Simulation summary

Y4Ag3In2 in C2/m / r²SCAN / resistivity times mean free path along worst axis 33.3 ×10⁻¹⁶ Ω m²
FrZnI3 in #36 / r2SCAN+rVV10 / electrons per atom (filled shells, Zn 3d) 10 / band centre from the valence band top (filled shells, Zn 3d) -6.02 eV / electrons per atom (filled shells, I 5p) 5.6 / band centre from the valence band top (filled shells, I 5p) -1.21 eV
RbPtSi in Cmce / r²SCAN / states at Fermi level with spin-orbit coupling 0.22 per eV per atom / cohesive energy with spin-orbit coupling 4.07 eV/atom
Ni5GaSe8 in #216 / HSE / theoretical band gap 0.00 eV
Lu2Ir3Si5 in #72 / r²SCAN / nearest neighbours (Ir–Si) 2.30 Å / nearest neighbours (Lu–Si) 2.91 Å
PbBeGeO4 in Cm / r²SCAN / energy of formation -2.01 eV/atom
FeRhIrPt in #47 / r²SCAN / shear modulus 141 GPa / Young's modulus 361 GPa / Poisson ratio 0.28 / density 16.3 g/cm³ / hydrostatic bulk modulus 269 GPa / universal anisotropy index 0.53
HfVTe4 in #10 / r2SCAN+rVV10 / band centre from the Fermi level (filled shells, Te 5p) -2.51 eV
VSb4O12 in #1 / r2SCAN+U shifted to the HSE06 gap / onset of direct absorption at 1 per μm 2.96 eV / theoretical onset above band gap 0.13 eV / onset of direct absorption at 10 per μm 4.13 eV / direct absorption at 589 nm 0.00 per μm / efficiency of an ideal solar cell 0.5 μm thick by direct absorption 4.4 %
ZrMnSi2 in #71 / r²SCAN (remark: metallic, and in good metals electrons carry most of the heat) / bulk over shear modulus 1.20 / longitudinal sound speed 7.06 km/s / transverse sound speed 4.43 km/s / mean sound speed 4.88 km/s / Debye temperature 591 K / minimum lattice thermal conductivity 1.5 W/(m K)
Ho(SeO3)Cl in #62 / r²SCAN / bulk modulus 45 GPa
Dy3Ru2Ge3 in #63 / r²SCAN / nearest neighbours (Ru–Ge) 2.43 Å / nearest neighbours (Dy–Ge) 2.93 Å
C5H5NICl in #11 / r2SCAN+rVV10 shifted to the HSE06 gap / onset of direct absorption at 1 per μm 3.11 eV / theoretical onset above band gap 0.05 eV / onset of direct absorption at 10 per μm 3.20 eV / direct absorption at 589 nm 0.00 per μm / efficiency of an ideal solar cell 0.5 μm thick by direct absorption 3.4 %
Hg3Te2S in Imm2 / r2SCAN+rVV10 / shear modulus 13.0 GPa / Young's modulus 35.8 GPa / Poisson ratio 0.37 / density 7.83 g/cm³ / hydrostatic bulk modulus 47.6 GPa / universal anisotropy index 1.4
Ti4CuAg in #123 / r²SCAN / nearest neighbours (Ti–Cu) 2.69 Å / nearest neighbours (Ti–Ti) 2.80 Å / nearest neighbours (Ti–Ag) 2.91 Å
TiNb2Rh9 in #123 / r²SCAN / interband ε2 (3 eV) 39 / interband ε2 (5 eV) 8.3
PdPt7Si2 in I4/mmm / r²SCAN / interband ε2 (3 eV) 14 / interband ε2 (5 eV) 6.4
LaZrNi8B2 in #191 / r²SCAN / field gradient Vzz (La) 3.78 ×10²¹ V/m² / field gradient's asymmetry (La) 0.00 / quadrupole coupling size (La) 18.9 MHz / highest NQR line (La) 4.04 MHz / field gradient Vzz (Zr) 6.49 ×10²¹ V/m² / field gradient's asymmetry (Zr) 0.00
C18H17NO4 in #4 / r2SCAN+rVV10 / electrons per atom (filled shells, N 2p) 3.4 / band centre from the valence band top (filled shells, N 2p) -5.85 eV
C4H6O4Zn in P21/c / r2SCAN+rVV10 / mean Bader charge (Zn) 1.39 e / mean Bader charge (H) 0.07 e / mean Bader charge (C) 0.81 e / mean Bader charge (O) -1.26 e
Ag2SnCl6 in #148 / r2SCAN+rVV10 / energy of formation -0.99 eV/atom
Sr2FeGaO5 in #36 / HSE / theoretical least direct gap 3.62 eV
Pd7AgGa2 in I4/mmm / r²SCAN / unscreened plasma energy of free electrons 4.73 eV / least unscreened plasma energy over polarisations 4.18 eV / plasmonic quality −ε1/ε2 at 633 nm 0.27 / sunlight absorbed by an opaque piece 38 % / daylight through a 10 nm film 26 % / width of hyperbolic range 0.00 eV
Sr4CrN4 in #62 / r²SCAN / field gradient Vzz (Cr) 12.6 ×10²¹ V/m² / field gradient's asymmetry (Cr) 0.30 / quadrupole coupling size (Cr) 45.7 MHz / highest NQR line (Cr) 23.2 MHz